Mg$_{2}$SrO$_{3}$ [P$\bar{3}$m1] / r²SCAN / C13: 65.77 GPa / C33: 297.1 GPa / C44: 89.85 GPa / Hill-averaged Poisson ratio: 0.246 / polycrystalline P-wave velocity: 7.372 km/s / polycrystalline shear wave velocity: 4.277 km/s
WMnAl [I4mm] / PBEsol / C13: 166.5 GPa / C33: 299.5 GPa / C44: 132.5 GPa / Hill-averaged Poisson ratio: 0.266 / polycrystalline P-wave velocity: 5.904 km/s / polycrystalline shear wave velocity: 3.332 km/s